DFT results

With DFT (r2SCAN), we obtain for trigonal SrRuNiO6 (P312) a volume per atom of 12.9 Å3/atom.
Calculations on SrLaAg2Ge2 (P-3m1) with DFT (PBEsol) yield a volume per atom of 23.8 Å3/atom.
With SevenNet-0 (machine-learned potential), we obtain for Ca4S3 (R-3m) a volume per atom of 26.9 Å3/atom.
Calculations on monoclinic LiAg2VS3Se (Cm) with DFT (PBEsol) yield a volume per atom of 25.6 Å3/atom.
Calculations on trigonal Ca6S2OCl6 (P-31m) with PBEsol+D3 yield a volume per atom of 22.9 Å3/atom.
Calculations on monoclinic Ca3LaPt2Si2 (Pm) with DFT (PBEsol) yield a volume per atom of 24.0 Å3/atom.
With PET-OMAD-S (machine-learned potential), we obtain for monoclinic Ag2InGaS4 (C2/m) a volume per atom of 21.7 Å3/atom.
Calculations on BaGe3 (I4/mmm) with hybrid DFT (HSE06) yield a volume per atom of 24.2 Å3/atom.
Calculations on Mg2Zn3S3O2 (P1) with AM05 yield a volume per atom of 16.5 Å3/atom.
With PET-MAD-S 1.6 (machine-learned potential), we obtain for Sc3InZn2N2 (Amm2) a volume per atom of 16.0 Å3/atom.
With r2SCAN+D3(BJ)-ATM, we obtain for rhombohedral NaLi4NBr2 (R-3m) a volume per atom of 16.1 Å3/atom.
With PET-OMat-S (machine-learned potential), we obtain for monoclinic FePd3Cu (C2/m) a volume per atom of 13.6 Å3/atom.
With PET-OMAD-S (machine-learned potential), we obtain for orthorhombic PtSiS (Pca21) a volume per atom of 16.0 Å3/atom.
Calculations on monoclinic AlGa3Se4TeS (Pm) with DFT (r2SCAN) yield a volume per atom of 28.3 Å3/atom.
With DFT (r2SCAN), we obtain for rhombohedral CsHSe (R3m) a volume per atom of 34.2 Å3/atom.
Calculations on trigonal Rh7Ni2 (P-31m) with DFT (PBEsol) yield a volume per atom of 12.9 Å3/atom.
With r2SCAN+D3(BJ), we obtain for HfSnSe4 (P-1) a volume per atom of 26.3 Å3/atom.
With r2SCAN+D3(BJ), we obtain for rhombohedral Ba6Ru2N6O (R-3) a volume per atom of 21.3 Å3/atom.
With DFT (PBEsol), we obtain for monoclinic CaSn2Ge2O9 (C2) a volume per atom of 13.6 Å3/atom.
Calculations on tetragonal Cd2GeSiP4 (I-4) with MACE-MPA-0+D3(BJ) (machine-learned potential) yield a volume per atom of 21.7 Å3/atom.
Calculations on monoclinic V2Sn3Te10 (C2/m) with MACE-MPA-0 (machine-learned potential) yield a volume per atom of 29.7 Å3/atom.
Calculations on tetragonal VNi4Si3 (P4/mmm) with PET-OMat-S (machine-learned potential) yield a volume per atom of 11.4 Å3/atom.
With PET-OMAD-S (machine-learned potential), we obtain for rhombohedral Pd2AuSn4 (R-3m) a volume per atom of 21.5 Å3/atom.
With DFT (r2SCAN), we obtain for Ir4Mg2CdSi (Fmm2) a volume per atom of 14.5 Å3/atom.
With PET-MAD-S 1.6 (machine-learned potential), we obtain for monoclinic Au2Ag7Ga2 (C2/m) a volume per atom of 17.5 Å3/atom.
With SevenNet-0 (machine-learned potential), we obtain for monoclinic Ba4Ag2O (P21/m) a volume per atom of 43.2 Å3/atom.
With DFT (r2SCAN), we obtain for triclinic Pd8SnAs2 (P-1) a volume per atom of 15.8 Å3/atom.
Calculations on trigonal MgLaPt2Al2 (P-3m1) with DFT (r2SCAN) yield a volume per atom of 19.8 Å3/atom.
Calculations on PdAgO2 (P2/m) with MACE-MPA-0+D3(BJ) (machine-learned potential) yield a volume per atom of 13.3 Å3/atom.
With N12, we obtain for Sr2Ca6SiGe3 (Pm) a volume per atom of 27.9 Å3/atom.
With hybrid DFT (HSE06), we obtain for rhombohedral CsLiTlBi (R3m) a volume per atom of 38.1 Å3/atom.
With DFT (PBEsol), we obtain for monoclinic K4Si2AsP3 (Cm) a volume per atom of 27.1 Å3/atom.